compound	space group	case	functional	remark	result
Ti(N(CH3)2)3Cp adsorbed on Al-terminated γ-TiAl(110)	-	-	rev-vdW-DF2	-	shortest bond from adsorbate N to surface Al 2.11 Å; longest Ti-N bond length within the adsorbate 2.22 Å; longest C-N bond length within the adsorbate 1.49 Å; longest Ti-C bond length within the adsorbate 2.41 Å; longest C-C bond length within the adsorbate 1.42 Å
F-43m SiGe containing 8.7×10²⁰ cm⁻³ of Sn_Ge defects (3.7% of Ge sites)	-	ordered alloy, periodic array of neutral dopants, at the undoped r2SCAN lattice, no spin-orbit coupling	HSE06 on r2SCAN geometries	not checked against measurements	energy of the conduction valley at L relative to the band edge (undoped host) 0.430 eV; change on doping in the energy of the conduction valley at L relative to the band edge 0.017 eV
hydroxylated α-cristobalite SiO2(101) (single silanols, 4.9 OH/nm²)	-	band of the O-H stretch of OH bonded to Hf and Si (one mode per cell) at the reacting site after the step O-HfCl3* + NH3 → O-HfCl2(NH2)* + HCl (earlier: HfCl4 binds at O-H and loses Cl as HCl), 1.6 nm² cell	GGA-PBEsol	the product may have lower forms	mean length of the stretching bonds 0.984 Å
trigonal Pt2Al3	P-3m1	jump of one matrix aluminum atom into an adjacent vacant aluminum site, 3.04 Å jump with fractional vector 0.33, 0.67, -0.35, from the 1a Al site to the 2d Al site	r2SCAN + a wind-force scattering model	this method missed its lab check; its sign is often wrong in transition metals	electron-wind coefficient K, the wind's effective charge times the resistivity (negative if pushed along the electron flow) (current along the jump) -46 μΩ cm; electron-wind coefficient K, the wind's effective charge times the resistivity (negative if pushed along the electron flow) (current along c) -10 μΩ cm; electron-wind coefficient K, the wind's effective charge times the resistivity (negative if pushed along the electron flow) (current across c) -67 μΩ cm
decomposition of adsorbed Pt(CH3)(CO) to adsorbed Pt(CH3) and adsorbed CO on the Pt(111) surface	-	-	r2SCAN+rVV10//rev-vdW-DF2	the same calculation in rev-vdW-DF2 missed its lab check	activation barrier from the adsorbed reactant 0.32 eV
Si-terminated PtSi(011) with one Pt atom 1.0 Å below the surface replaced by As	-	axes b < a < c, As relaxes off the site	r2SCAN+rVV10 on rescaled rev-vdW-DF2 geometries	the same calculation in rev-vdW-DF2 missed its lab check on pure metals	substitution energy (As taken from gaseous AsH3 minus 3/2 H2, Pt returned to solid Pt) 0.83 eV; segregation energy (from the like site 4.0 Å deep, negative if this site is favored) -2.05 eV
gas-phase reaction CrCp2 + NH3 → CrCp(NH2) + CpH	-	-	ωB97M-V//PBE0-D3(BJ)	not checked against measurements; unsure, as CCSD(T) disagrees; a ground state's spin is unsure	reaction enthalpy at 298 K 120.3 kJ/mol; Gibbs energy of reaction at 298 K and 1 bar 108 kJ/mol; Gibbs energy of reaction at 500 K and 1 bar 99 kJ/mol; Gibbs energy of reaction at 700 K and 1 bar 90 kJ/mol
pair of neutral He and Ca atoms in vacuum	-	lowest electronic state found, positive if the Ca end is positive	scalar-relativistic r2SCAN	-	dipole moment (1.2 Å apart) 0.52 D; dipole moment (1.3 Å apart) -0.23 D; dipole moment (1.4 Å apart) -0.87 D; dipole moment (1.5 Å apart) -1.39 D; dipole moment (1.6 Å apart) -1.79 D; dipole moment (1.8 Å apart) -2.30 D
one V atom on free-standing monolayer 1H-WS2 with one W vacancy	-	at the transition state for passing through	r2SCAN+rVV10	-	distance from the sheet's mid-plane 1.92 Å; Bader charge of V 1.33 e; Hirshfeld moment of V 2.19 μB; net spin moment 1 μB; shortest V-S distance 2.21 Å; deformation energy of the sheet 0.72 eV
BH3/Mo(110)	-	-	r2SCAN+rVV10//rev-vdW-DF2	the same calculation in rev-vdW-DF2 missed its lab check on binding energies	harmonic free energy of adsorption at 10 Pa (200 °C) -1.98 eV; harmonic free energy of adsorption at 10 Pa (300 °C) -1.73 eV; harmonic free energy of adsorption at 10 Pa (400 °C) -1.48 eV
an O vacancy with added Cl near the interface of amorphous SiO2 on amorphous InGaZnO4	-	0.7 Å into the amorphous InGaZnO4 from interface 2	r²SCAN	one site in one model; shallow levels aren't counted	stable charge across the gap of amorphous InGaZnO4 1 e
amorphous GaZnO_x (Ga/Zn = 5/1)	-	O atom (bonded to 3 Ga and 1 Zn at 1.90 to 2.03 Å), defect-free, quenched sample 1	LAK on r2SCAN geometries	such values missed their lab check; a learned potential made the glass	quadrupole coupling C_Q of ¹⁷O -1.59 MHz
monoclinic HfO2	P21/c	substitutional N impurity at the O site, on the O site with 3 Hf neighbours at a mean 2.08 Å, net spin 0 μB at charge +3 and 1 μB at charge +2, in a metastable form at charge +2	r2SCAN + one-dimensional multiphonon theory with HSE06 coupling	one charge is never the lowest (negative U); a lower electronic state was found; the carrier changes its orbital on the way; one vibration describes it poorly; from an extrapolated curve; near or past the s-wave limit, so it only shows fast capture; such values missed their lab check badly, and real capture can be far faster	direct multiphonon capture cross-section at 300 K (electron capture at charge +3) 6.1e-13 cm²
CH3C(O)OOH + Ge(OH)(GeH3)(SiH3)2 reaction yielding CH3COOH + Ge(OH)(SiH3)2(OGeH3) in water	-	undissociated molecules at 1 mol/L in pure water, no explicit solvent	DLPNO-CCSD(T)/CBS//B3LYP-D4 plus ωB97M-V/SMD solvation	checked against only a few measurements	Gibbs energy of reaction at 25 °C -366.3 kJ/mol
otherwise H-covered Si(110)	-	band of the Si-H stretch of SiH bonded to three Si (2 modes per cell) at the reacting site before the step SiH3* → SiH* + H2(g) (at two bonded surface atoms (Si-SiH3 and Si-H)), 1.3 nm² cell	GGA-PBEsol	-	harmonic wavenumber (intensity-weighted mean) 2085 cm-1
single Ga atom adsorbed on clean GaN(10-10)	-	-	rev-vdW-DF2	the same calculation in r2SCAN+rVV10 missed its lab check on metal adatoms	adsorption energy from the free atom (negative if bound) -2.325 eV